Computed values

We ran PBEsol on As substituting for S in Pb2SSe [R-3m] (1 in 7) and found that its a-axis lattice constant is 4.248 angstrom, its c-axis length is 20.75 angstrom, its mean distance between the dopant and its 6 nearest neighbours is 2.951 angstrom and its per-atom volume change ΔV/V$_{0}$ is -0.048 %.
When a (100)-oriented surface of TiTaGe$_{2}$Si$_{2}$ [C2, no. 5] (thickness t = 4.2 Å) is calculated with r2SCAN, the WF is 4.32 eV.
We ran PBE on orthorhombic WP and found that its DOS within ~0.2 eV of E$_{F}$ is 0.416 states/eV per atom.
Experiment gives BaO (Fm-3m) an ionisation energy of 5 eV (photoemission threshold). When a (001)-oriented surface of rock-salt BaO (thickness t = 8.4 Å) is calculated with HSE06, the E$_{vac}$ − E$_{VBM}$ is 3.84 eV.
We ran r2SCAN+D3(BJ) on ScYO$_{3}$ [Cm, no. 8] and found that its electron effective mass m* is 2.52 m_e.
We ran PBEsol on a Se substitutional on Br in Cs$_{2}$PdBr$_{4}$ [P4/mmm, no. 123] (1 in every 16 substituted) and found that its substitution energy is 2.06 eV.
We ran PBEsol on a Cl substitutional on C in V$_{2}$InC [P6$_{3}$/mmc, no. 194] ((0001) biaxial strain ε$_{∥}$ = +1.5% (ordered-cell indexing), 25% Cl) and found that its a-axis lattice constant is 3.029 angstrom, its c-axis length is 14.03 angstrom, its mean distance between the dopant and its 6 nearest neighbours is 2.515 angstrom and its per-atom volume change ΔV/V$_{0}$ is 5.382 %.
When a Mo substitutional on W in HfWO$_{4}$ [Cmmm, no. 65] (1 in every 4 substituted) is calculated with PBEsol, the DOS within ~0.4 eV of E$_{F}$ is 0.491 states/eV per atom, the electron spin polarization in an energy window around E$_{F}$ is -15.32 % and the maximum local spin moment is 2.027 Bohr magnetons.
We ran vdW-DF-C09 on a 2D sheet of LaZrBr$_{2}$ [R3m, no. 160] (1-layer-thick film) and found that its DOS within ~0.2 eV of E$_{F}$ is 1.154 states/eV per atom.
We ran PBE on a 2D sheet of SbNbSe$_{4}$ (+3% in-plane biaxial strain) and found that its a-axis lattice constant is 3.840 angstrom, its b is 7.035 angstrom and its separation of the outermost nuclei along the surface normal is 3.025 angstrom.
When a (100)-oriented surface of t-ZrO$_{2}$ (thickness t = 7.2 Å) is calculated with PBEsol, the E$_{vac}$ − E$_{VBM}$ is 5.91 eV.
We ran PBEsol on Cl substituting for B (next to 6 Cr and 3 Ti) in TiCrB [P-62m] (16.7% Cl) and found that its DOS within ~0.4 eV of E$_{F}$ is 0.747 states/eV per atom, its electron spin polarization in an energy window around E$_{F}$ is -14.79 %, its net μ$_{spin}$ per cell is 5.715 Bohr magnetons and its maximum local spin moment is 0.897 Bohr magnetons.
When a 2D sheet of ordered MoS$_{1.5}$Se$_{0.5}$ [P2$_{1}$/m, no. 11] (1-layer-thick film) is calculated with PBE+D3(BJ), the cleaving energy is 0.52 J m⁻².
We ran PBE+D3(BJ) on a 2D sheet of ZrTiSe$_{3}$Te [Pm, no. 6] (thickness of 3 layers) (remark: doubtful: differences from other cells or methods may come from unequal k-meshes, smearings or other settings) and found that its DOS within ~0.2 eV of E$_{F}$ is 0.263 states/eV per atom.
When a neutral Co monovacancy in Ti$_{3}$Co$_{3}$Ge$_{2}$Si [P3, no. 143] (27-atom simulation cell) is calculated with AM05, the DOS within ~0.4 eV of E$_{F}$ is 0.732 states/eV per atom.
We ran PBEsol on the (010) surface of WMo2 [Fmmm] (8.9 Å film) and found that its mean nearest-neighbor separation is 2.656 angstrom, its slab thickness d between the centres of the outermost atoms is 6.533 angstrom and its shortest interatomic distance d$_{min}$ is 2.652 angstrom.